Computed values

Calculations on rhombohedral MoSTe (#160) (-1.2% biaxial strain in the (0001) plane) with HSEsol yield a theoretical minimum direct band gap of 1.702 eV. Calculations on Mg3SiGe2N6 (C2/m) with r²SCAN yield a volume per atom of 9 Å3/atom. Calculations on trigonal Al$_{3}$Ga$_{3}$N$_{5}$Sb (#156) with PET-OMat-S (machine-learned potential) (remark: without LO-TO splitting) yield an ω$_{max}$(Γ) of 737 1/cm. With B3LYP, we obtain for cubic As$_{2}$Zn$_{3}$ (#206) (+1% biaxial strain in the (001) plane) (remark: doubtful: the step to a band edge, which was taken from another method's bands, may not hold here) a theoretical E$_{gap}$ of 0.8 eV. Measurements on unstrained As2Zn3 (tetragonal) find a band gap of 0.93 eV (300 K). With PBEsol, we obtain for Zn3InAlO6 (R3m) (-3% biaxial strain in the (0001) plane) a volume per atom of 11 Å3/atom. Calculations on Ni3S4 (Fd-3m) (-1.6% biaxial strain in the (001) plane) with PBEsol yield a crystal density of 5.096 g/cc, an average nearest-neighbor distance ⟨d$_{NN}$⟩ of 2.166 Å, a minimum first-shell coordination distance d$_{min}$ of Ni of 2.140 Å, a longest Ni–neighbour distance in the first coordination sphere of 2.256 Å and a perpendicular strain ε$_{⊥}$ along the (001) normal of 1.607 %. In the lab, unstrained Ni3S4 (polydymite, Fd-3m) shows a density of 4.77 g/cm³. With PBE+D3(BJ), we obtain for orthorhombic CdNiO$_{4}$ (#38) (at 10 GPa) a magnetic moment of 0.0 Bohr magnetons per atom. Calculations on cubic AlF$_{6}$KNa$_{2}$ (#225) with PBEsol yield a crystal density of 2.486 g/cc, an average nearest-neighbor distance ⟨d$_{NN}$⟩ of 2.113 Å, a lattice parameter a of 8.453 Å and an average nearest-neighbor distance at the 6-coordinate Al site of 1.816 Å. With PBEsol, we obtain for hexagonal AuLuSn (#186) (at 6 GPa) a DOS(E$_{F}$) of 0.151 states/eV per atom. With PBEsol, we obtain for tetragonal CoNiSi$_{4}$ (#123) (-4.5% biaxial strain in the (001) plane) an electronic density of states near the Fermi level (within about 0.2 eV) of 0.172 states/eV per atom, a strain energy per atom of 37.55 meV atom⁻¹ and a mean in-plane stress σ$_{∥}$ (positive = tensile) of -10.96 GPa. With PBEsol, we obtain for Ta3NiSi4 (Pm) (-3% biaxial strain in the (001) plane) a volume per atom of 14 Å3/atom. With PBE, we obtain for rhombohedral AuCu$_{3}$OS (#160) (remark: doubtful) a volume per atom of 18 Å3/atom.